r²SCAN+rVV10//rev-vdW-DF2 run on the reaction Rh(CH2CHCH2)* → Rh* + CH2CHCH2* on Rh(111) precovered with 11.9 O per nm², 1.01 nm² cell (remark: the same calculation in rev-vdW-DF2 missed its lab check on clean surfaces' barriers; the barrier may be too high, as the path starts above the reactants' lowest state; the layer rearranges into a higher form than its reference, and a lower one may exist; the slab's lower magnetic state isn't used) finished: ΔE_a,app (covered − clean), with gas-phase reference states = 2.39 eV
DD-RSH-CAM run on corundum (alumina), C_Al center (remark: an unsure finite-size correction; the host's gap may be too wide; this method missed its lab check) finished: (−5/−4) thermodynamic transition level above the valence band edge = 7.94 eV, (−5/−4) thermodynamic transition level below the conduction band edge = 2.04 eV
r²SCAN+rVV10 run on a shorted capacitor of tetragonal (P4mm) KNbO3 (001) between Ru-ended RuAl(001) electrodes, 17 cation planes thick, ending in NbO2, CsCl-type RuAl strained to fit the film, abrupt single-domain model, planes counted from the interface that the polarization points away from (remark: not checked against measurements; the electrode is strained by up to 5.8%) finished: layer-resolved density of states at E_F for cation layer 7 = 0.00017 per eV per cation, layer-resolved density of states at E_F for cation layer 8 = 3.9e-06 per eV per cation, layer-resolved density of states at E_F for cation layer 9 = 0.00032 per eV per cation, layer-resolved density of states at E_F for cation layer 10 = 1.7e-05 per eV per cation, layer-resolved density of states at E_F for cation layer 11 = 0.0020 per eV per cation, layer-resolved density of states at E_F for cation layer 12 = 0.00014 per eV per cation
r²SCAN+rVV10 run on β-Si3N4(0001) surface terminated with 6.0 NH2 and 6.0 NH per nm², band of the O-C stretch of CH3 bonded to O (3 modes per cell) at the reacting site after the step N-H* + Hf(OMe)4 → N-Hf(OMe)3* + MeOH, cell area 1.5 nm² (remark: such values missed their lab check in r2SCAN+rVV10; the product may have lower forms) finished: minimum harmonic wavenumber among the band's modes = 1109 cm⁻¹, upper end of the band's harmonic frequency range = 1141 cm⁻¹, harmonic wavenumber for polarization perpendicular to the surface = 1137 cm⁻¹, ω_harm (E ∥ surface) = 1111 cm⁻¹
r²SCAN molecular dynamics run on Si(100)-(2×1), with one OH and one H on each dimer, and every OH on the same side of the row, then modified (OH replaced by F: 1.7 per nm²), recoil ejection of F from the surface, kick along the outward normal to the F atom, which has 1 F-Si bond to the surface and lies 0.66 Å below the highest atom, 1.18 nm² cell at 0 K, one trajectory after a recoil of 6.878 eV finished: change in potential energy ΔU at t = 6.72 fs = 1.54 eV, change in potential energy ΔU at t = 14.71 fs = 3.14 eV, change in potential energy ΔU at t = 23.7 fs = 4.20 eV, change in potential energy ΔU at t = 34.2 fs = 4.92 eV, change in potential energy ΔU at t = 47.7 fs = 5.40 eV, change in potential energy ΔU at t = 62.7 fs = 5.49 eV
harmonic transition-state theory on rev-vdW-DF2 run on ALD surface step SiH4* + Br* → SiH3* + HBr* on Mo(110) with 6.2 nm⁻² of preadsorbed Br, surface cell area 1.12 nm² (remark: this method missed its lab check on clean surfaces' barriers; an adsorbed state may be short-lived; it may split as it lands; the barrier may be too high, as the path starts above the reactants' lowest state; only an estimate, as no saddle converged; further bonds break past the saddle) finished: log10 of the forward rate constant in s⁻¹ at 200 °C, per site at unit coverages = -8.4, log10 of the forward rate constant in s⁻¹ at 300 °C, per site at unit coverages = -4.2, log10 of the forward rate constant in s⁻¹ at 400 °C, per site at unit coverages = -1.3
PBE0-D3(BJ)//ωB97X-D3(BJ) run on removal of one fluorine atom from an isolated BFCl molecule to leave BCl (remark: not checked against measurements) finished: bond dissociation energy (BDE) at 0 K = 5.58 eV
RPBE on rescaled r²SCAN geometries run on silver (Ag) (Fm-3m, #225), decohesion between adjacent (110) planes, cut across the 1.45 Å interlayer gap (remark: not checked against measurements) finished: relaxed work of separation W_sep in the 1×1 surface cell (both surfaces combined) = 1.333 J/m2, unrelaxed cleavage energy (total for both faces) = 1.369 J/m2, peak cohesive stress in unrelaxed cleavage, approximated by the stress at r2SCAN's peak-stress opening = 8.78 GPa
r²SCAN+rVV10 run on SiO2 layer on Si(001) (model no. 2), Si dangling bond (backed by three Si, a centre of the Pb family) near the interface, 1.1 Å into the Si from interface 1, total charge 0, reaction: Si• + H2 → Si-H + H (remark: one path at one site in one model; the released atom ends up bonded, not free; the same calculation in HSE06 missed its lab check) finished: barrier for the forward reaction = 0.83 eV
r²SCAN with semicore states run on amorphous phase of In-Ga-Zn-O with 3:2:1 cation stoichiometry, O atom (bonded to 1 In, 1 Ga and 2 Zn at 2.04 to 2.24 Å), sample 2, generated by quenching, no defect introduced (remark: such values missed their lab check; a learned potential made the glass) finished: C_Q(¹⁷O) = -1.13 MHz
RPBE + harmonic transition-state theory on rescaled r²SCAN geometries and vibrations run on Au (Fm-3m), O migration by the interstitial mechanism, under 1 bar of O2, as if the solution stayed dilute and no compound formed (remark: the same calculation in r2SCAN missed its lab check on diffusivities) finished: log₁₀ of the permeability Φ (atoms m⁻¹ s⁻¹) at 100 °C = -9.0, log₁₀ of the permeability Φ (atoms m⁻¹ s⁻¹) at 400 °C = 3.2, log₁₀ of the permeability Φ (atoms m⁻¹ s⁻¹) at 800 °C = 8.9
CCSD(T)//ωB97X-D3(BJ) run on gaseous BeF, name: beryllium monofluoride (remark: not checked against measurements) finished: first vertical ionization energy = 9.07 eV, adiabatic IP = 9.01 eV, EA_vert = 1.07 eV, EA_adiab = 1.09 eV, vertical detachment energy of the anion = 1.14 eV
r²SCAN+rVV10 run on bare W(110), reaction [C4H3N]H* + Hf(NMe2)4 → [C4H3N]Hf(NMe2)3* + HNMe2 (Hf(NMe2)4 = tetrakis(dimethylamido)hafnium) at a full inhibitor layer of pyrrole (bound by pyrrole → C4H4N* + ½ H2; 4.7 per nm²), 1.48 nm² cell (remark: an unconfirmed saddle) finished: reacting H-N distance at the transition state (shorter of two) = 1.24 angstrom, longer forming-or-breaking H-N distance at the TS = 1.41 angstrom, reacting Hf-N distance at the transition state (shorter of two) = 2.22 angstrom, longer forming-or-breaking Hf-N distance at the TS = 3.23 angstrom
HSE06 on r²SCAN geometries run on amorphous InGaZnO4, O atom (bonded to 3 In, 1 Ga and 1 Zn; 3.94 Å from the defect) at an O vacancy (charge +2; the missing O was bonded to 1 In, 1 Ga and 2 Zn; nearest metals Zn at 1.9 Å, Ga at 2.1 Å, Zn at 2.5 Å, In at 3.0 Å and Ga at 3.1 Å) (remark: such values missed their lab check; a learned potential made the glass) finished: C_Q(¹⁷O) = 2.29 MHz
r²SCAN with spin–orbit coupling run on Ru1 Si1 Ti1 (Pnma, #62), after r2SCAN structural relaxation, unit cell with b < a < c finished: (ρ₀λ)_a, constant mean free path = 81.3 ×10⁻¹⁶ Ω m², resistivity–mean free path product for transport along b, constant-λ approximation = 55.3 ×10⁻¹⁶ Ω m², (ρ₀λ)_c, constant mean free path = 56.0 ×10⁻¹⁶ Ω m², ρ×λ figure of merit (constant mean free path, from the isotropic average of the conductivity tensor) = 62.2 ×10⁻¹⁶ Ω m²
RPBE//rev-vdW-DF2 run on elementary step Ta(CH3)3Cl2* + AlH2* → Ta(CH3)3Cl* + AlH2Cl* on Al-terminated Al3Ta(110) (remark: an adsorbed state has a lower form, perhaps behind a barrier; the path may rise further; only an estimate, as no saddle converged) finished: activation energy relative to the separately adsorbed reactants = 0.38 eV